First-principles data

With HSE12s, we obtain for the (110) surface plane of triclinic Au2GeBi2 in P-1, No. 2 (7.7 Å film) a work function of 4.02 eV. With r2SCAN meta-GGA, we obtain for Nb substituting for Ti in TiRuSi in Pnma (1 in 8) a lattice constant a of 6.139 Å, a lattice constant b of 3.930 Å, a lattice constant c of 7.188 Å, a mean distance from the doped site to its 16 nearest neighbours of 2.977 Å and a change in volume per atom of 0.217 %. With r2SCAN meta-GGA, we obtain for the (100) surface plane of monoclinic Ni8Cu3 in C2/m, No. 12 (7.5 Å film) a density of states within about 0.2 eV of the Fermi level of 1.066 states/eV per atom, a spin polarisation near the Fermi level of -74.52 % and a largest spin moment on one atom of 0.842 μB. Calculations on the (11-20) surface of HfZrCu6 in R-3 (7.4 Å film) with r2SCAN meta-GGA yield a mean distance to the nearest neighbour of 2.475 Å, a distance between the film's outermost nuclei of 6.121 Å and a shortest distance between two atoms of 2.397 Å. Calculations on the (110) surface plane of tetragonal Zr3Ti2Ag in P4/mmm, No. 123 (4.3 Å film) with WC yield a work function of 3.35 eV. With PET-MAD-S 1.6 (machine-learned potential), we obtain for Au substituting for Ag in PtAg3 in Pm-3m (1 in 24) a substitution energy of -0.05 eV. With r2SCAN+SOC, we obtain for the (101) surface plane of tetragonal Ta5Rh4Pd in P4/mmm, No. 123 (8.4 Å film) a work function of 4.11 eV. With rSCAN, we obtain for hexagonal PbCdSe2 in P6_3mc, No. 186 a hole mass (harmonic mean over directions) of 1.263 m_e.